Formula, Space group, Case, Method, Remark, Heat of formation [eV/atom]
CoPt2Zn, "P4mm, #99", -, HSE06, -, -0.37
triclinic CaGe2O5, -, -, SCAN, doubtful: it includes the strain energy of another functional's geometry, -2.31
Zr3Ga2, "P4/mbm, #127", -, PBEsol, -, -0.58
LiSmCu2P2, P-3m1, -, BEEF-vdW, doubtful: it includes the strain energy of another functional's geometry, -0.70
SrCaPb2Te4, "Imma, #74", -, r2SCAN, -, -1.22
FeCo2PtN, P4/mmm, -, SevenNet-0 (machine-learned potential), -, -0.06
PbAl2O4, "P21/m, #11", -, HSE06, -, -2.53
PbSnS3, "Cmcm, #63", -, PET-MAD-S 1.6 (machine-learned potential), -, -0.57
ZrPt2Se6, C2/m, -, LDA, doubtful: it includes the strain energy of another functional's geometry, -0.66
ScInSe2, "R-3m, #166", -, r2SCAN, -, -1.37
MnCoSn, "I4mm, #107", -, AM05, doubtful: it includes the strain energy of another functional's geometry, 0.18
TlGaSeTe, R3m, -, vdW-DF2, -, -0.24
Mg2Ta2Sc, "I4/mmm, #139", -, optPBE-vdW, -, 0.19
Pt3Tl7, "Im-3m, #229", -, r2SCAN, -, -0.12
GaSb4P2As3, "R3m, #160", -, r2SCAN, -, 0.06
Y2Mn3CoPb4, P-4m2, -, PET-OMat-S (machine-learned potential), not the ground state, 0.13
Cu2Cd3Sn, "Cmmm, #65", -, PET-OMAD-S (machine-learned potential), -, 0.13
Hf5MoIr4, "P4/mmm, #123", -, MS0, -, -0.79
MgNa2SnS4, "I-4, #82", -, PBEsol, -, -0.99
WPd3Rh5, "Imm2, #44", -, SevenNet-l3i5 (machine-learned potential), -, -0.07
LaTiP2, "R-3m, #166", -, PET-OMat-S (machine-learned potential), -, -1.27
TiPdGe, Pnma, -, SCAN, doubtful: it includes the strain energy of another functional's geometry, -0.83
SrCd2Hg6, "Immm, #71", -, AM05, doubtful: it includes the strain energy of another functional's geometry, -0.18
PtCoNiSi6, "Imm2, #44", -, MACE-MPA-0 (machine-learned potential), -, -0.42
NaBaCdP, "P4/nmm, #129", -, r2SCAN, -, -0.44
Si3ZrO8, "P-42m, #111", -, HSE06, doubtful: it includes the strain energy of another functional's geometry, -2.67
Cd8S3Se4Te, P4/mmm, -, LDA, -, -0.50
LaTa2Fe3, P4/mmm, spins ferromagnetic, r2SCAN, doubtful: it includes the strain energy of another functional's geometry, 0.20
C8H5FN2O6, "P-1, #2", -, HSE06+D3(BJ), doubtful: it includes the strain energy of another functional's geometry, -0.29
Re5Si, "Cmmm, #65", -, MS-B86bl, -, 0.15
RuMo2Si2, C2/m, -, PBEsol, -, -0.31
Mg2ZrTiPd4Bi4, I-4, -, r2SCAN, -, -0.55